DFT results

Q: What does r²SCAN give for GaIr2LaSi (space group P4/nmm)?
A: The formation enthalpy is -1.01 eV/atom.

Task: estimate the r2SCAN+rVV10 result for TaZr2Te6 (space group C2/m).
Answer: formation enthalpy -0.82 eV/atom